Ag solute at the bcc Mo Σ7 (321)[-111] STGB, 1.08 solute atoms/nm² by RPBE (remark: the same calculation in r2SCAN missed its lab check) → most negative segregation energy among the sites, from the most stable site in bulk Mo (negative = attractive) -0.84 eV